When the reaction O-H* + Ru(tmm)(CO)3 → O-Ru(CO)3(tmm·H)* (Ru(tmm)(CO)3 = tricarbonyl(trimethylenemethane)ruthenium) at a full inhibitor layer of (dimethylamino)trimethylsilane (bound by SiMe3(NMe2) + H* → SiC3H9* + C2H7N; 3.4 per nm²), less one molecule per cell, on amorphous TiO2 with 4.1 OH per nm² (1.46 nm² cell, gas at 10 Pa) is calculated with transition-state theory on r²SCAN+rVV10 (remark: not checked against measurements; one patch of a glass that a learned potential made; the product can fall back, so it assumes a further step that takes 1 s; with estimated vibrations), the log10(net TOF / s⁻¹) at 150 °C, without competing reactions is -5.0, the log10(net TOF / s⁻¹) at 250 °C, without competing reactions is -6.7 and the log10(net TOF / s⁻¹) at 350 °C, without competing reactions is -7.9.

We ran transition-state theory on r²SCAN+rVV10 on HfCl4 adsorbed on a full inhibitor layer of methanethiol (bound by MeSH → CH3S* + ½ H2; 6.1 per nm²) on bare Cu(111) (1.48 nm² cell) (remark: not checked against measurements; the inhibitors move aside, over an unknown barrier; with estimated vibrations) and found that its Arrhenius E_des for intact molecular desorption at 250 °C is 0.96 eV, its log10 of the pre-exponential factor for molecular desorption in s⁻¹ at 250 °C is 16.8, its base-10 logarithm of the rate constant for desorption of the intact molecule in s⁻¹ at 150 °C is 5.3, its base-10 logarithm of the rate constant for desorption of the intact molecule in s⁻¹ at 250 °C is 7.5 and its base-10 logarithm of the rate constant for desorption of the intact molecule in s⁻¹ at 350 °C is 9.0.